With DFT (LDA), we obtain for Ti4N4SO [Cm] a volume of 16.0 Å³ per atom.

Calculations on the Ir3Ru (11-20) surface [R-3m] (t_film = 8.1 Å) with DFT (LDA) yield a work function of 4.57 eV.

With TM, we obtain for the AlNbHf2 (0 1 0) surface [Cmcm] (t_film = 9.9 Å) a work function of 3.92 eV.

With rev-vdW-DF2, we obtain for the AlCu2Hf (10-10) surface [P63/mmc] (t_film = 10.8 Å) (remark: doubtful: it includes the strain energy of another functional's geometry) a surface energy of 2.45 J/m².

Calculations on Hf4AlC2Se [P-6m2] with DFT (PBEsol) yield a density of states within about 0.2 eV of the Fermi level of 0.197 states/eV per atom, a shear modulus (Hill average) of 118.7 GPa, a Young's modulus (Hill average) of 283.8 GPa, an elastic constant C11 of 310.8 GPa, an elastic constant C12 of 71.34 GPa and an elastic constant C13 of 86.53 GPa.

With WC, we obtain for a neutral Se-on-Te antisite defect (site 1 of 2) in Cd6SSe3Te2 [Pm] (24-atom supercell, elemental reference states) (remark: doubtful: it includes the strain energy of another functional's geometry) a defect formation energy of -0.39 eV.

With hybrid DFT (HSE06), we obtain for a sheet of Mn2MgCl6 [C2/m] (1-layer slab) (remark: not the ground state; doubtful: it includes the strain energy of another functional's geometry) an energy of formation of -1.75 eV per atom.

With DFT (r2SCAN), we obtain for Pd8MgCa3 [R3m] a lattice constant a of 5.377 Å and a lattice constant c of 26.36 Å.

Calculations on PtNiRu6W4 [P1] with vdW-DF2 yield a density of states within about 0.4 eV of the Fermi level of 1.025 states/eV per atom.

With hybrid DFT (HSE06), we obtain for Fe substituting for In (next to 2 N and 2 P) in In3NP2 [I-4m2] (1 in 15) a calculated widest gap near the Fermi level of 0.366 eV, a calculated gap between filled and empty levels of 0.366 eV, a net spin moment of the cell of 5 μB and a largest spin moment on one atom of 3.784 μB.

Calculations on a neutral Se vacancy (site 1 of 3) in a sheet of InGa5Te3Se3 (36-atom cell) with HISS (remark: doubtful) yield an electron affinity of 3.43 eV.

With AM05, we obtain for Ga2Co3V [P4/mmm] a calculated band gap of 0.00 eV.